Simulation summary

Formula; Symmetry; System; Functional; Remark; Result; experiment
HfZrTiN3; P3m1; -; DFT-PBE; -; mean density of states in a window of roughly ±0.4 eV centred on E_F 0.342 states/eV per atom; -
BiSbSTe2; No. 160; -; DFT (LDA); doubtful: the gap is so narrow that the bands may be inverted; m_e* 0.17 m_e; -
ScInGa2N4; Pm; -; PET-MAD-S 1.6+D3(BJ) (machine-learned potential); -; average volume per atom 12.9 A^3/atom; -
PtPd5Ge3; No. 38; -; DFT-PBEsol; -; mean density of states in a window of roughly ±0.2 eV centred on E_F 0.237 states/eV per atom; -
rhombohedral Bi2Se3; R-3m; sheet, 3 layers; vdW-DF; -; CBM depth below vacuum 5.06 eV; -
Cd3ZnLi4As4; No. 215; -; DFT-PBE; -; "mass per unit volume 4.992 g cm⁻³; average nearest-neighbor distance ⟨d_NN⟩ 2.669 Å; cell length a 6.239 Å; average distance from Cd to its 4 nearest neighbors 2.736 Å; average distance from Zn to its 4 nearest neighbors 2.602 Å"; -
ilmenite-type TiZnO3; No. 148; (11-20) facet, thickness t = 5.1 Å; DFT-PBEsol; -; theoretical E_g^dir 2.870 eV; bulk TiZnO3 (R-3): band gap 3.1 eV
GaSe; P-6m2; sheet, 1 layer; PBE+D3(BJ); -; ΔH_f -0.50 eV per atom; -